At the ωB97X-D3(BJ) level, the product complex of the gas-phase silylation Ni(CH2CHCH2)Cp + Si2Cl6 → Ni(SiCl3)Cp + SiCl3CH2CHCH2 (singlet) shows a ΔS(298 K, 1 bar) relative to separated reactants of -196.2 J/(mol K) and a q_Hirshfeld (first reactant fragment) of 0.09 e. At the r²SCAN on HSE06 geometries level, arsenic substituting for gallium in GaP (gallium phosphide) (charge -1, spin 1/2, about C3v symmetry, nucleus: P with 3 Ga at 2.33 to 2.35 Å and 1 As at 2.42 Å, 2.42 Å from the atom with the most spin, mean of 3 alike) (remark: the isotropic part lacks core polarization) shows a ³¹P Fermi contact hyperfine constant of 112 MHz and an axial hyperfine parameter b of phosphorus-31 (with A∥ = a + 2b) of 40.0 MHz.